Calculated properties

crystal  system  theory  remark  result
nitrided SiO2/Si(001)  Si atom (bonded to 1 F at 1.61 Å and 3 Si at 2.33 to 2.37 Å; bonded to the added F; 0.6 Å into the Si from the interface) at a Si dangling bond (backed by three Si, a model of the Pb1 centre) with added F (charge 0; at the interface) in a stack  PBEsol ΔSCF on HSE06 geometries  atoms' shifts narrowly missed their lab check; one small model of the interface; the frozen core made Si's shifts 12% too large in test molecules  Si 2p binding energy shift with respect to the average in the interior of defect-free silicon 1.03 eV; initial-state (IS) core-level shift ΔE_IS of Si 2p, with the mean binding energy inside the defect-free silicon taken as zero 0.55 eV; Si 2p final-state shift, referenced to the mean peak position in the interior of the pristine Si 0.48 eV
4H-SiC slab with SiO2-covered polar surfaces  Si atom (bonded to 1 H at 1.46 Å and 3 C at 1.87 to 1.92 Å; bonded to the added H; 0.8 Å into the 4H-SiC from the interface at the Si face (0001) of 4H-SiC) at an O vacancy with added 2 H (charge 0; 1.0 Å into the amorphous SiO2 from the interface at the Si face (0001) of 4H-SiC) in a stack  HSE06 ΔSCF  atoms' shifts narrowly missed their lab check; one small model of the interface; the frozen core made Si's shifts 12% too large in test molecules  Si 2p core-level shift (CLS) referenced to the same atom in the defect-free cell -0.82 eV